Computed values

LDA predicts that SrFeO2 (P4/mmm, No. 123) (no spin) (remark: doubtful) has a ΔE relative to the FM-initialized calculation of 379.0 meV per Fe atom.
r2SCAN predicts that FeB2N3 (R32, No. 155) (spins alternating (10-10) planes) (remark: doubtful: it includes the strain energy of another functional's geometry) has a ΔE relative to the FM-initialized calculation of -246.1 meV per Fe atom.
PBEsol predicts that siderite (ferrous carbonate) (R-3c, No. 167) (no spin) (remark: doubtful) has a ΔE relative to the FM-initialized calculation of 436.3 meV per Fe atom.
PBEsol predicts that hexagonal iron monogermanide (P6/mmm, No. 191) (no spin) (remark: doubtful: it includes the strain energy of another functional's geometry) has a ΔE relative to the FM-initialized calculation of 189.7 meV per Fe atom.
PBE predicts that cubic perovskite strontium ferrate(IV) (no spin) (remark: doubtful: it includes the strain energy of another functional's geometry) has a ΔE relative to the FM-initialized calculation of 1212 meV per Fe atom.
MS2 predicts that Sc2FeO3S (P-6m2, No. 187) (no spin) (remark: doubtful: it includes the strain energy of another functional's geometry) has a ΔE relative to the FM-initialized calculation of 2337 meV per Fe atom.
revPBE predicts that L10 PdFe (P4/mmm, No. 123) (no spin) (remark: doubtful: it includes the strain energy of another functional's geometry) has a ΔE relative to the FM-initialized calculation of 1119 meV per Fe atom.
LDA (VWN) gives FeNbS4 (P-6m2, No. 187) (no spin) (remark: doubtful: it includes the strain energy of another functional's geometry) a ΔE relative to the FM-initialized calculation of 10.32 meV per Fe atom.
r2SCAN predicts that ferberite (iron(II) tungstate) (no spin) (remark: doubtful: it includes the strain energy of another functional's geometry) has a ΔE relative to the FM-initialized calculation of 1152 meV per Fe atom.
rSCAN predicts that calcite-type ferric borate (spins alternating (0001) planes) (remark: doubtful: it includes the strain energy of another functional's geometry) has a ΔE relative to the FM-initialized calculation of -175.6 meV per Fe atom.
r2SCAN gives ZrFe6Ge6 (P6/mmm, No. 191) (no spin) a ΔE relative to the FM-initialized calculation of 658.1 meV per Fe atom.
r2SCAN predicts that SnFeGe (Ima2) (no spin) (remark: doubtful: it includes the strain energy of another functional's geometry) has a ΔE relative to the FM-initialized calculation of 560.7 meV per Fe atom.
PBEsol gives barium iron tantalate (P4/mmm, No. 123) (no spin) (remark: doubtful: it includes the strain energy of another functional's geometry) a ΔE relative to the FM-initialized calculation of 1124 meV per Fe atom.
PBEsol gives Fe2CO (R-3m, No. 166) (spins alternating (11-20) planes) (remark: doubtful: it includes the strain energy of another functional's geometry) a ΔE relative to the FM-initialized calculation of 59.98 meV per Fe atom.
PBE gives Na2FeCdAs2 (P-4m2) (spins alternating (100) planes) (remark: doubtful: it includes the strain energy of another functional's geometry) a ΔE relative to the FM-initialized calculation of -0.70 meV per Fe atom.
r2SCAN predicts that SnFe3Ge2 (P-6m2, No. 187) (no spin) (remark: doubtful: it includes the strain energy of another functional's geometry) has a ΔE relative to the FM-initialized calculation of 686.9 meV per Fe atom.
RPBE predicts that ScBiFe2O6 (R3, No. 146) (no spin) (remark: doubtful: it includes the strain energy of another functional's geometry) has a ΔE relative to the FM-initialized calculation of 743.0 meV per Fe atom.
r2SCAN gives BaPbFeBiO6 (F-43m, No. 216) (spins alternating (001) planes) (remark: doubtful: it includes the strain energy of another functional's geometry) a ΔE relative to the FM-initialized calculation of -126.2 meV per Fe atom.
PBE gives BaFe2P2I2 (Immm, No. 71) (spins alternating (110) planes) (remark: doubtful: it includes the strain energy of another functional's geometry) a ΔE relative to the FM-initialized calculation of -114.9 meV per Fe atom.
LAK predicts that Zr4Fe6AlSb (P-3m1, No. 164) (no spin) (remark: doubtful: it includes the strain energy of another functional's geometry) has a ΔE relative to the FM-initialized calculation of 965.6 meV per Fe atom.
r²SCAN+rVV10 gives Fe2Pt3 (R-3m, No. 166) (spins alternating (11-20) planes) (remark: doubtful: it includes the strain energy of another functional's geometry) a ΔE relative to the FM-initialized calculation of 135.7 meV per Fe atom.
LAK predicts that D019 Fe3Sn (P63/mmc) (spins alternating (0001) planes) (remark: doubtful: it includes the strain energy of another functional's geometry) has a ΔE relative to the FM-initialized calculation of 291.7 meV per Fe atom.
LDA+U gives iron(III) phosphate (Cmcm, No. 63) (spins alternating (001) planes) (remark: doubtful: it includes the strain energy of another functional's geometry) a ΔE relative to the FM-initialized calculation of -35.03 meV per Fe atom.
PBEsol+U gives Pb2FeNbO6 (Pmm2, No. 25) (spins alternating (100) planes) (remark: doubtful: it includes the strain energy of another functional's geometry) a ΔE relative to the FM-initialized calculation of -150.5 meV per Fe atom.
r2SCAN gives BFO (R3c, No. 161) (spins alternating (0001) planes) (remark: doubtful: it includes the strain energy of another functional's geometry) a ΔE relative to the FM-initialized calculation of -584.3 meV per Fe atom.
RPBE gives BaCaFe2O6 (P4/mmm, No. 123) (no spin) (remark: doubtful: it includes the strain energy of another functional's geometry) a ΔE relative to the FM-initialized calculation of 1210 meV per Fe atom.
LAK predicts that Li2Fe2PAs (P4mm, No. 99) (no spin) (remark: doubtful: it includes the strain energy of another functional's geometry) has a ΔE relative to the FM-initialized calculation of 116.9 meV per Fe atom.
PBE+U predicts that InFeO3 (R3c, No. 161) (spins alternating (0001) planes) (remark: doubtful: it includes the strain energy of another functional's geometry) has a ΔE relative to the FM-initialized calculation of -1255 meV per Fe atom.
PW91 gives ZrAlFe4 (Pmma, No. 51) (no spin) (remark: doubtful: it includes the strain energy of another functional's geometry) a ΔE relative to the FM-initialized calculation of 187.3 meV per Fe atom.
rSCAN predicts that iron distannide (I4/mcm, No. 140) (no spin) (remark: doubtful: it includes the strain energy of another functional's geometry) has a ΔE relative to the FM-initialized calculation of 602.1 meV per Fe atom.
LDA gives BaLaFe2O6 (Fm-3m, No. 225) (no spin) (remark: doubtful: it includes the strain energy of another functional's geometry) a ΔE relative to the FM-initialized calculation of 566.7 meV per Fe atom.
WC predicts that Na4FeO3 (Cc, No. 9) (no spin) (remark: doubtful: it includes the strain energy of another functional's geometry) has a ΔE relative to the FM-initialized calculation of 1520 meV per Fe atom.